Calculated properties

Calculations on P diffusion in bulk Ru with RPBE (remark: the same calculation in r2SCAN missed its lab check) yield an activation energy of diffusion, E_a, with any defect formation energy included of 3.35 eV. Calculations on cyclo[CCH(O)CHCHCH] adsorbed on Cu(111) with r2SCAN+rVV10//rev-vdW-DF2 (remark: the same calculation in rev-vdW-DF2 missed its lab check) yield a formation energy taking H2O(g), CH4(g) and H2(g) as reference states of 7.91 eV. With rev-vdW-DF2, we obtain for solid Nb(C11H19N2)3Cl2 (C11H19N2 has SMILES CC(C)(C)c1cc(C(C)(C)C)[n-]n1) (P21/c phase, molecular solid, 4 formula units in each primitive cell) (remark: this method missed its lab check on differences between like compounds; this functional's sublimation energies depend on the pseudopotentials) a vibrationless sublimation energy Δ_subE at 0 K of 175.0 kJ/mol, a heat of sublimation at 298 K (approximated as static energy − 2RT) of 170.1 kJ/mol, a negative of the intermolecular lattice energy of 186.3 kJ/mol and a molecular relaxation energy (gas-phase minimum minus isolated molecule at its crystal geometry) of -11.3 kJ/mol. With ωB97X-D3(BJ), we obtain for the transition state for the protolysis reaction Co(CH2CHCH2)(CO)3 + (CH3)2NNH2 → Co(CH3N(CH3)NH)(CO)3 + CH3CHCH2 in the gas phase (singlet pathway) a magnitude of the imaginary vibrational frequency of 1488 cm⁻¹ and a Hirshfeld fragment charge (first reactant) of -0.06 e.